{"compound": "WC", "space_group": "P-6m2, #187", "system": "WC structure, uniaxial tensile stress along [2-1-10] superimposed on a constant 8 GPa hydrostatic pressure, stress and strain measured from the pressurized state", "method": "RPBE", "remark": "not checked against measurements", "tensile σ_ideal (first true-stress peak) [GPa]": 65.3, "engineering strain corresponding to the ideal tensile strength [%]": 22.5}
{"compound": "Cu", "space_group": "Fm-3m, #225", "system": "ordered alloy formed by replacing 1 out of every 16 Cu atoms with Cd, neutral Cu15Cd cell of space group Im-3m, uniaxial tension along [110], other stress components relaxed", "method": "RPBE", "remark": "not checked against measurements; earlier instabilities weren't tested", "tensile σ_ideal (first true-stress peak) [GPa]": 3.63, "engineering strain corresponding to the ideal tensile strength [%]": 7.5, "change in ideal tensile strength relative to the pure host [%]": -18.2}